First-principles data

Calculations on an O atom (bonded to 3 In; 3.67 Å from the defect) at an O vacancy holding two H (charge +2; as one H on metal and a hydroxyl; the missing O was bonded to 2 In, 1 Ga and 1 Zn; nearest metals Ga at 2.0 Å, In at 2.2 Å, Zn at 2.5 Å, In at 2.5 Å and Zn at 3.2 Å) in am-InGaZnO4 with HSE06 on r2SCAN geometries (remark: such values missed their lab check; a learned potential made the glass) yield a C_Q (e²qQ/h) of ¹⁷O of 5.77 MHz.
With r2SCAN+rVV10, we obtain for the reaction [C2H3O2]* + Ta(NMe2)5 → NMe2* + [C2H3O2]Ta(NMe2)4 (Ta(NMe2)5 = pentakis(dimethylamido)tantalum) at a full inhibitor layer of acetic acid (bound by AcOH + OH* → C2H3O2* + H2O; 3.4 per nm²), less one molecule per cell, on amorphous SiO2 with 4.1 OH/nm² (supercell area of 1.45 nm²) (remark: an unconfirmed saddle; one patch of a glass that a learned potential made; the slab has a lower form) a QTAIM charge of the reacting Si atom at the transition state of 3.26 e, a QTAIM charge of the reacting O atom at the transition state of -1.29 e, a QTAIM charge of the reacting Ta atom at the transition state of 2.71 e and a QTAIM charge of the reacting N atom at the transition state of -1.44 e.
Calculations on SiH(CH3)3* → SiH(CH3)2* + CH3* on Ru(0001) precovered with 11.8 Si atoms/nm² (A = 1.02 nm²) with optB88-vdW//rev-vdW-DF2 (remark: the same calculation in rev-vdW-DF2 missed its lab check on clean surfaces' barriers; the barrier may be too high, as the path starts above the reactants' lowest state; counts from the reactant's rearranged layer; the top may be too high, as its layer is in a higher form than the reactant's) yield an apparent activation barrier, referenced to the gas-phase reactant of 0.94 eV.
Calculations on the carbon-platinum pair (C_{i}–Pt_{Si}) in diamond cubic Si (space group Fd-3m) (charge -1, spin 1/2, about Cs symmetry, nucleus: Si with 4 Si at 2.34 to 2.36 Å, 3.24 Å from the atom with the most spin, mean of 2 alike) with HSE06 (remark: the isotropic part lacks core polarization) yield a smallest-magnitude principal value of the ²⁹Si hyperfine tensor of -34.3 MHz, a ²⁹Si principal hyperfine coupling constant (intermediate in magnitude) of -35.3 MHz and a ²⁹Si HF tensor principal value A_ii (largest in magnitude) of -46.7 MHz.